DFT results

clean Si-Co-Si trilayer-terminated CoSi2(111), surface Co atom (bonded to 7 Si, and to Zr of the adsorbate; 0.6 Å below the adsorbate-free surface's top heavy atom; one of 3 alike) beside reacted ZrCl4 (split into Cl3Zr (on Co and Si) and Cl (on Co and Si)), coverage 0.91 per nm² by r2SCAN+rVV10 (remark: other products may be lower) -> shortest bond length Co-Si 2.26 Å, longest bond length Co-Si 2.36 Å, bond length Co-Zr (to the adsorbate) 2.95 Å